First-principles data

crystal, symmetry, case, theory, remark, result, experiment
trigonal Al10WNb, "P312, No. 149", "Cd on the Al site (site 1 of 5), 2.5% Cd-doped", r²SCAN, -, unit-cell parameter a 4.937 angstrom; lattice parameter c 8.901 angstrom; average of the 12 shortest interatomic distances from the doping site 2.869 angstrom; relative variation of the volume per atom 1.035 %, -
Al2AsSb, P-4m2, "Sn substituting for Al, 1 in 16", r²SCAN, -, unit-cell parameter a 4.224 angstrom; lattice parameter c 5.949 angstrom; average of the 4 shortest interatomic distances from the doping site 2.775 angstrom; relative variation of the volume per atom 1.772 %, -
GeHf2O6, C222, "N substituting for O (next to 2 Hf), 16.7% N", PBE, -, unit-cell parameter a 6.095 angstrom; b lattice parameter 10.18 angstrom; lattice parameter c 6.596 angstrom; average of the 2 shortest interatomic distances from the doping site 2.028 angstrom; relative variation of the volume per atom 2.536 %, -
Sn3Ge3N8, Imm2, "Bi substituting for Ge (4-fold site), 1 in 6", PBEsol, -, unit-cell parameter a 6.170 angstrom; b lattice parameter 6.277 angstrom; lattice parameter c 8.772 angstrom; average of the 4 shortest interatomic distances from the doping site 2.218 angstrom; relative variation of the volume per atom 4.518 %, -
trigonal SiGe, "P3m1, No. 156", -, LDA, -, unit-cell parameter a 3.875 angstrom; lattice parameter c 6.403 angstrom, -
trigonal Al5GaAs6, "P3m1, No. 156", "In on the Al site (site 4 of 5), 1 out of 15", PBE, -, unit-cell parameter a 4.076 angstrom; lattice parameter c 19.96 angstrom; average of the 4 shortest interatomic distances from the doping site 2.634 angstrom; relative variation of the volume per atom 1.184 %, -
WMoSi4, P4/mmm, "V substituting for W, 1 in 4", PBE, -, unit-cell parameter a 3.212 angstrom; lattice parameter c 7.871 angstrom; average of the 10 shortest interatomic distances from the doping site 2.593 angstrom; relative variation of the volume per atom -0.755 %, -
monoclinic Si5C4Ge, "Cm, No. 8", "Ga on the Si site (next to 3 C), 1 out of 15", PBE, -, unit-cell parameter a 5.632 angstrom; b lattice parameter 16.57 angstrom; lattice parameter c 3.159 angstrom; average of the 3 shortest interatomic distances from the doping site 2.025 angstrom; relative variation of the volume per atom 1.199 %, -
fcc Ir, Fm-3m, -, PBEsol, -, unit-cell parameter a 3.830 angstrom; volumetric mass density 22.73 g/cc; average nearest-neighbor distance 2.708 angstrom; closest atom–atom distance 2.708 angstrom, "a = 3.839 Å (fcc, synthetic), density = 22420 kg/m³ (at STP)"
chalcopyrite CuInSe2, I-42d, "Ge substituting for In, 1 in 8", PBEsol, -, unit-cell parameter a 5.765 angstrom; lattice parameter c 11.56 angstrom; average of the 4 shortest interatomic distances from the doping site 2.570 angstrom; relative variation of the volume per atom -0.462 %, -
rhombohedral AlGaSc2O6, "R3, No. 146", "Zr on the Sc site (site 2 of 2), 1 out of 8", PBE, -, unit-cell parameter a 5.192 angstrom; lattice parameter c 13.77 angstrom; average of the 6 shortest interatomic distances from the doping site 2.134 angstrom; relative variation of the volume per atom 1.900 %, -
orthorhombic CsO3Cl, "Pmn2_1, No. 31", -, PBE, -, unit-cell parameter a 6.554 angstrom; b lattice parameter 4.709 angstrom; lattice parameter c 6.900 angstrom; volumetric mass density 3.374 g/cc; average nearest-neighbor distance 1.869 angstrom; closest atom–atom distance 1.510 angstrom, CsO3Cl (R3m): density = 3.626 g/cm³ (293 K)
CdZn2O3, Cm, -, r²SCAN, -, unit-cell parameter a 12.33 angstrom; b lattice parameter 3.337 angstrom; lattice parameter c 7.954 angstrom; conventional unit cell angle β 103.8 °, -
matlockite-type BaFCl, -, -, r²SCAN, -, unit-cell parameter a 4.400 angstrom; lattice parameter c 7.229 angstrom, a = 4.391 Å (PbFCl type)
monoclinic Al2CuAu, "P2_1/m, No. 11", -, PBEsol, -, unit-cell parameter a 6.205 angstrom; b lattice parameter 3.145 angstrom; lattice parameter c 6.312 angstrom, -
tetragonal AlNaSi, "P4/nmm, No. 129", "Mg on the Na site, 6.25% Mg-doped", r²SCAN, -, unit-cell parameter a 4.122 angstrom; lattice parameter c 7.192 angstrom; average of the 13 shortest interatomic distances from the doping site 3.268 angstrom; relative variation of the volume per atom -0.943 %, -
cubic Al2CoRu, "Fm-3m, No. 225", -, PBEsol, -, unit-cell parameter a 5.813 angstrom; volumetric mass density 7.236 g/cc; average nearest-neighbor distance 2.517 angstrom; closest atom–atom distance 2.517 angstrom, -
tetragonal Cd3S2Se, "I4/mmm, No. 139", -, r²SCAN, -, unit-cell parameter a 3.923 angstrom; lattice parameter c 16.59 angstrom, -
willemite-II silicon nitride, -, -, PBEsol, -, unit-cell parameter a 6.457 angstrom; volumetric mass density 3.462 g/cc; average nearest-neighbor distance 1.748 angstrom; Si–neighbour distance averaged over the 4 closest atoms 1.748 angstrom, Si3N4 (phase not stated): density = 3.2 g/cm³
24R-silicon carbide, -, "Al on the Si site (site 6 of 8), 12.5% Al-doped", PBEsol, -, unit-cell parameter a 3.084 angstrom; lattice parameter c 61.44 angstrom; average of the 4 shortest interatomic distances from the doping site 1.993 angstrom; relative variation of the volume per atom 2.036 %, -
monoclinic InScYN3, "P2_1/m, No. 11", "S on the N site (next to 3 In, 1 Sc and 2 Y), 1 out of 12", PBE, -, unit-cell parameter a 4.813 angstrom; b lattice parameter 4.781 angstrom; lattice parameter c 7.690 angstrom; average of the 6 shortest interatomic distances from the doping site 2.595 angstrom; relative variation of the volume per atom 6.119 %, -
2H-tungsten disulfide, "P6_3/mmc, No. 194", "Cr on the W site, 1 out of 8", rVV10, doubtful, unit-cell parameter a 3.201 angstrom; lattice parameter c 12.43 angstrom; average of the 6 shortest interatomic distances from the doping site 2.365 angstrom; relative variation of the volume per atom -1.183 %, -
L21 SnNi2Mg, -, -, PBE, -, unit-cell parameter a 6.179 angstrom; volumetric mass density 7.331 g/cc; average nearest-neighbor distance 2.676 angstrom; closest atom–atom distance 2.676 angstrom, a = 6.109 Å (Cu2AlMn type (L21))
monoclinic ZnCd5S5Se, "P2, No. 3", -, PBEsol, -, unit-cell parameter a 5.781 angstrom; b lattice parameter 5.782 angstrom; lattice parameter c 9.132 angstrom, -